Simulation summary

[r²SCAN+SOC] erbium vanadium boride (ErV17B12) (space group P4/m, #83): density of electronic states g(E) within roughly 0.4 eV on either side of the Fermi level = 0.491 states/eV per atom, maximum atom-resolved spin moment = 2.817 μB, maximum absolute site-resolved orbital moment m_orb = 2.534 μB
[HSE] SrLaCo intermetallic (space group Cmcm, #63), (001) surface, film 5.9 angstroms in thickness: density of electronic states g(E) within roughly 0.2 eV on either side of the Fermi level = 0.830 states/eV per atom
[mTASK] BaGa2B2O7 (space group R32, #155): median of the energy distribution of optical transitions = 14.72 eV
[LDA] AgCuIn2Bi2 intermetallic (space group F222, #22), (110) surface, film 7.2 angstroms in thickness (remark: doubtful): density of electronic states g(E) within roughly 0.2 eV on either side of the Fermi level = 0.474 states/eV per atom
[HSE] Ti3RhZn2 intermetallic (space group P4mm, #99), substitutional lithium impurity at the zinc site (next to 1 Rh, 9 Ti and 4 Zn), on 1 of 8 sublattice sites: substitution energy = 1.2 eV
[LDA] LiYB4H16 (space group P-42m, #111), neutral fluorine interstitial, 44-atom simulation cell, with respect to the elemental phases (remark: doubtful: it includes the strain energy of another functional's geometry): formation enthalpy = -1.3 eV
[LDA] CuMnZrS4 (space group Imma), Te substituting for S (next to 1 Cu, 1 Mn and 2 Zr), 1 in 16: density of electronic states g(E) within roughly 0.4 eV on either side of the Fermi level = 0.330 states/eV per atom, DOS spin polarization near EF = 62.21 %, total magnetization of the cell = 15.9 μB, maximum atom-resolved spin moment = 4.171 μB
[LAK] ZrSnS4 (space group Pmc21), sheet, 1 layer: theoretical band-gap energy = 1.0 eV
[r²SCAN] GeS2 (space group I-42d), Re substituting for Ge, 1 in 10: total magnetization of the cell = 1 μB, maximum atom-resolved spin moment = 0.647 μB
[TM] CrFe3Sb4 (space group P-3m1): density of electronic states g(E) within roughly 0.4 eV on either side of the Fermi level = 1.058 states/eV per atom, DOS spin polarization near EF = -41.31 %, maximum atom-resolved spin moment = 3.017 μB
[GGA-PBEsol] RuAsSe (space group P21, #4), substitutional carbon impurity at the arsenic site (site 1 of 2), on 1 of 12 sublattice sites (remark: doubtful): total magnetization of the cell = 0.314 μB, maximum atom-resolved spin moment = 0.069 μB
[HSE] hafnium zirconium vanadium nitride (HfZr3VN5) (space group I4mm, #107), (110) surface, film 9.0 angstroms in thickness (remark: not the ground state): total magnetic moment per atom = 0.2 μ_B/atom